{"formula": "YPa3N4", "sg": "P4/nmm", "xc": "r²SCAN", "net magnetization [Bohr magnetons per atom]": 0.0}
{"formula": "NiO₈Re₂", "sg": "P2₁3", "xc": "r2SCAN+U", "mean atomic volume [Å3/atom]": 16}
{"formula": "MnSiTh", "sg": "Pnma", "xc": "SCAN", "mean atomic volume [Å3/atom]": 20}
{"formula": "K2Ba3Ag18", "sg": "P6/mmm", "xc": "r2SCAN+rVV10", "ρ_calc [g/cm³]": 6.34, "cohesive energy (E_coh) [eV atom⁻¹]": 2.90, "DOS at EF [per eV per atom]": 0.375}